TiRh₂Al₃ (space group P4/mmm, No. 123), biaxial ε∥ = +1.5%, (001) plane | MS-PBEl | volume 15 Å³/atom
ScLiO₂ (space group P6₃/mmc, No. 194) | PBEsol+U | theoretical band gap 3.8 eV
ZnCrF₆ (space group R3̄, No. 148), uniaxially strained by -1.2% along [0001] | MACE-MPA-0 (machine-learned potential) | volume 14 Å³/atom
BaRh2Mg3 (space group P6/mmm) | SevenNet-0 (machine-learned potential) (remark: doubtful: it relaxed to a cell whose proportions differ from the given one's by over 8%) | bulk modulus 63 GPa
AgAl₃As₂Te₂ (space group P4̄m2, No. 115), biaxial ε∥ = +1.6%, (100) plane | PET-OMAD-S (machine-learned potential) | energy relative to the unstrained cell 4.318 meV/atom | mean in-plane stress, positive in tension 1.637 GPa
VS2 (space group P63/mmc) | HSE06+D3(BJ) | volume 16 Å³/atom
In₂H₂O₂SeS (space group Pm, No. 6) | DFT-PBEsol | bulk modulus 46 GPa
ordered ZnGe₀.₅Si₀.₅As₂ (space group I4̄, No. 82) | PET-OMAD-S+D3(BJ) (machine-learned potential) | bulk modulus 74 GPa
ScTiZr₆Cu₄ (space group I4mm, No. 107), biaxial ε∥ = +1.2%, (001) plane | DFT-r2SCAN | lowest optical phonon at the zone centre (negative if imaginary) 68.01 cm⁻¹
In3AlAs3Sb (space group Pmm2), at 0.5 GPa | DFT-PBEsol (remark: without LO-TO splitting) | highest zone-center phonon frequency 334 cm-1
MoSeTe (space group Pm) | r2SCAN+D3(BJ) (remark: without LO-TO splitting) | highest zone-center phonon frequency 324 cm-1
MgZnTe2 (space group P-4m2) | PET-MAD-S 1.6 (machine-learned potential) | volume 31 Å³/atom